Computed values

Sc6Al2CN [Fm-3m]
functional: WC
remark: doubtful: it includes the strain energy of another functional's geometry
ΔH_f: -1.0 eV per atom

BaHfSbP [Cm, No. 8]
functional: optPBE-vdW
ΔH_f: -1.0 eV per atom